Calculated properties

rev-vdW-DF2//r2SCAN+rVV10 predicts that the reaction [C2H6N]* + Ru(chd)(CO)3 → [C2H6N]Ru(chd)(CO)2* + CO (Ru(chd)(CO)3 = tricarbonyl(1,3-cyclohexadiene)ruthenium) at a full inhibitor layer of bis(dimethylamino)dimethylsilane (bound by SiMe2(NMe2)2 → SiC4H12N* + C2H6N*; 1.1 per nm²), less one molecule per cell, on clean TiN(100) surface (1.78 nm² cell) (remark: not checked against measurements) has a reaction energy with the products still adsorbed, referenced to the separated reactants of 0.84 eV and an overall reaction energy, separated reactants to separated products of 1.01 eV.
LAK on r2SCAN geometries gives a Zn atom (neighbours O at 1.96, 2.02 and 2.04 Å; nearest metal Zn at 2.78 Å; 1.72 Å from the defect) with the most spin in its sphere at an O vacancy (charge +1; the missing O was bonded to 1 In and 2 Zn; nearest metals Zn at 1.7 Å, Zn at 1.9 Å, In at 2.4 Å, In at 3.4 Å and Zn at 3.6 Å) in amorphous indium zinc oxide with an atomic In:Zn ratio of 1:1 (remark: a learned potential made the glass; it may ionize in a larger cell; this form is never the stable one in HSE06) a s-orbital spin population in the atom's PAW sphere of 0.088 electrons, a p-orbital spin population in the atom's PAW sphere of 0.068 electrons and a d-orbital spin population in the atom's PAW sphere of -0.008 electrons.
ωB97X-D3(BJ) gives the gas-phase reaction WCl5 + SiH(OSiH3)3 → WHCl4 + SiCl(OSiH3)3 (second reactant: a molecular model of a hydride; surface modeled: silica) a ΔS‡(298 K, 1 bar) relative to separated reactants on the doublet surface of -200.2 J/(mol K) and a ΔZPE‡ (doublet, relative to separated reactants) of 4.3 kJ/mol.
LAK on r2SCAN geometries gives a Ga atom (neighbours O at 1.81, 1.94, 1.94 and 2.07 Å; nearest metal Ga at 2.91 Å; 2.08 Å from the defect) at an O vacancy (charge +1; the missing O was bonded to 3 Ga; nearest metals Ga at 2.0 Å, Ga at 2.1 Å, Ga at 2.4 Å, Ga at 2.8 Å and Ga at 3.3 Å) in amorphous indium gallium oxide with an atomic In:Ga ratio of 1:2 (remark: a learned potential made the glass; this form is never the stable one in HSE06) a s-orbital spin population in the atom's PAW sphere of 0.029 electrons, a p-orbital spin population in the atom's PAW sphere of 0.026 electrons and a d-orbital spin population in the atom's PAW sphere of 0.004 electrons.